We ran DFT-r2SCAN on NpCr2Na3Se6 [C2/m] and found that its hole mass (at 7° from [101]) is 2.5 m_e, its hole mass (along b) is 3.3 m_e and its hole mass (at 3° from [10−1]) is 3.5 m_e.

When La6Ni2Ru [P21/c] is calculated with DFT-r2SCAN, the states at the Fermi level is 0.96 per eV per atom.

We ran DFT-r2SCAN on CsCl-type HgLu and found that its shear modulus is 33.7 GPa, its Young's modulus is 88.9 GPa, its Poisson ratio is 0.32, its density is 13.2 g/cm³, its hydrostatic bulk modulus is 81.6 GPa and its universal anisotropy index is 0.86.

We ran DFT-r2SCAN on Ga5CoLi [P4/mmm] and found that its absorption of a small sphere in water (400 to 700 nm) is 10 μm²/μm³ and its absorption of a small sphere in water (700 to 1350 nm) is 3.9 μm²/μm³.

We ran DFT-r2SCAN on ZnCuPtMg [I-4m2] and found that its states at the Fermi level is 0.32 per eV per atom.

We ran DFT-r2SCAN on AlPtRhSc [F-43m] and found that its states at Fermi level with spin-orbit coupling is 0.66 per eV per atom and its cohesive energy with spin-orbit coupling is 5.64 eV/atom.

When Co3La2SrO9 [P-1] is calculated with r2SCAN+U, the field gradient Vzz (Sr) is 2.68 ×10²¹ V/m², the field gradient's asymmetry (Sr) is 0.10, the quadrupole coupling size (Sr) is 19.8 MHz, the highest NQR line (Sr) is 3.29 MHz, the field gradient Vzz (La) is 1.31 ×10²¹ V/m² and the field gradient's asymmetry (La) is 0.33.

We ran DFT-r2SCAN on CuRh2Zr3 [P4/mmm] and found that its states at the Fermi level per eV per atom of its element (Zr 4d) is 0.90, its states at the Fermi level per eV per atom of its element (Rh 4d) is 0.49 and its states at the Fermi level per eV per atom of its element (Cu 3d) is 0.22.

When NiEu2O4 [I4/mmm] is calculated with r2SCAN+U, the formation energy is -2.59 eV per atom.

We ran DFT-r2SCAN on Ni6Si2P [P-62m] and found that its nearest neighbours (Ni–P) is 2.21 Å and its nearest neighbours (Ni–Si) is 2.25 Å.

When the 119Sn Mössbauer spectrum of V3SnS6 [P63/mcm] is calculated with DFT-r2SCAN, the isomer shift against CaSnO3 or SnO2 (Sn) is 3.81 mm/s, the quadrupole splitting (Sn) is 0.22 mm/s, the field gradient Vzz (Sn) is -2.61 ×10²¹ V/m² and the field gradient's asymmetry (Sn) is 0.15.

We ran DFT-r2SCAN on GaZnZr6 [P4/mmm] and found that its nearest neighbours (Zr–Ga) is 3.07 Å, its nearest neighbours (Zr–Zn) is 3.07 Å and its nearest neighbours (Zr–Zr) is 3.07 Å.